DFT-LDA predicts that tetragonal CaCdHg₆S₈ [P-42m] has a Hill shear modulus of 12.88 GPa, an aggregate Young's modulus Y (VRH) of 36.12 GPa, an elastic stiffness constant C11 of 71.00 GPa, an elastic stiffness constant C12 of 56.80 GPa, an elastic stiffness constant C13 of 56.64 GPa and an elastic stiffness constant C33 of 72.13 GPa. HSE06@PBE gives monoclinic AlB₂N₃ [Cm] a computed direct gap E_g,dir of 4.648 eV. SevenNet-0 (machine-learned potential) gives Al8C3Ge3 [C2/m] (remark: doubtful: it relaxed to a cell whose proportions differ from the given one's by over 8%) a V/N of 16.0 Å^3/atom. PBEsol+D3 predicts that AgP2 [P21/c] (+1% biaxial strain in the (001) plane) (remark: doubtful) has an electron effective mass m* of 0.37 m0. DFT (PBE) predicts that tetragonal Fe₄V₄Ge₇ [I4/mmm] has a V/N of 13.6 Å^3/atom. rVV10 gives Ge2Sc2Te5 [P-3m1] an a of 4.235 angstrom, a cell length c of 17.25 angstrom, a ρ of 5.413 g/cm³ and a mean distance to the closest neighbouring atom of 2.957 angstrom. r2SCAN+rVV10 predicts that LiAgCl2 [R-3m] (-2% uniaxial strain along [0001]) has a V/N of 18.7 Å^3/atom. DFT (PBEsol) gives 4H-BaRuO₃ [P6₃/mmc] (+3% equibiaxial strain in (0001), other strain components zero) a mean distance to the closest neighbouring atom of 2.183 angstrom, a minimum first-shell distance around O of 1.995 angstrom and a distance from oxygen to the furthest atom in its first coordination sphere of 2.009 angstrom. DFT (PBEsol) predicts that orthorhombic K₄ZrCO₆ [Imm2] has a V/N of 17.5 Å^3/atom. DFT-LDA gives trigonal CaGe₂ [P-3m1] a V/N of 21.8 Å^3/atom. SevenNet-0 (machine-learned potential) gives KRuO4 [I41/a] (+1.5% biaxial strain in the (110) plane) a strain energy per atom of 0.717 meV per atom and a mean in-plane stress σ_∥ (positive = tensile) of 0.408 GPa. MACE-MPA-0 (machine-learned potential) predicts that rhombohedral Bi₂FeAlO₆ [R3] (remark: not the ground state) has a Hill shear modulus of 48.39 GPa, an aggregate Young's modulus Y (VRH) of 125.8 GPa, an elastic stiffness constant C11 of 220.6 GPa, an elastic stiffness constant C12 of 106.4 GPa, an elastic stiffness constant C13 of 38.21 GPa and an elastic stiffness constant C33 of 164.9 GPa. rigid-ion Morse (force field) gives cubic MgZnAl₄O₈ [F-43m] ((001) in-plane biaxial strain of +3.6%) a strain energy per atom of 14.57 meV per atom and a mean in-plane stress σ_∥ (positive = tensile) of 6.643 GPa. DFT-LDA predicts that Cr3Co3Ir2 [P-6m2] (+1.6% biaxial strain in the (0001) plane, other dimensions held) has a mean density of states in a window of roughly ±0.2 eV centred on E_F of 1.072 states/eV per atom, a strain energy per atom of 13.29 meV per atom and a mean in-plane stress σ_∥ (positive = tensile) of 11.43 GPa. DFT (PBE) gives ScGa2AlN4 [P-42m] a computed direct gap E_g,dir of 2.700 eV. DFT-LDA gives ZnO (+1% [1-100] uniaxial strain) an average transverse strain of -0.376 %. DFT (PBEsol) predicts that trigonal ZrMoN₂ [P-3m1] has an elastic stiffness constant C44 of 234.5 GPa. DFT (PBEsol) predicts that Pd2MnPt3Ni2 [Cmmm] (on the lattice of Fe2MnPt3Ni2) has a mean distance to the closest neighbouring atom of 2.594 angstrom and a mean distance between the palladium site and the 12 closest atoms of 2.628 angstrom. GW (G0W0@PBE) predicts that Si3Sn [P-4m2] (+1.6% biaxial strain in the (001) plane, other dimensions held) has a computed E_gap of 0.72 eV. DFT (PBEsol) gives Hg2MgZn3Se6 [Cc] a ρ of 6.062 g/cm³, a mean distance to the closest neighbouring atom of 2.487 angstrom, an a of 13.73 angstrom, a b-axis lattice constant of 12.39 angstrom, a cell length c of 7.161 angstrom and an angle between the a and c axes of the conventional cell of 99.99 °. DFT (PBE) gives cubic perovskite SrTiO₃ (-0.8% [111] uniaxial strain) a strain energy per atom of 0.719 meV per atom and a σ (uniaxial, tension positive) of -2.218 GPa. PET-OMAD-S (machine-learned potential) gives Hf2ZrNbO8 [Pmm2] (+2% uniaxial strain along [100]) a strain energy per atom of 3.476 meV per atom and a σ (uniaxial, tension positive) of 5.146 GPa. DFT (PBEsol) gives Cr3Si-type Nb₃Al ((001) in-plane biaxial strain of -3%) a mean density of states in a window of roughly ±0.2 eV centred on E_F of 1.190 states/eV per atom, a strain energy per atom of 26.97 meV per atom and a mean in-plane stress σ_∥ (positive = tensile) of -10.25 GPa. PET-OMat-S (machine-learned potential) gives tetragonal IrCo₂Ga₃ [P4/mmm] a V/N of 12.8 Å^3/atom.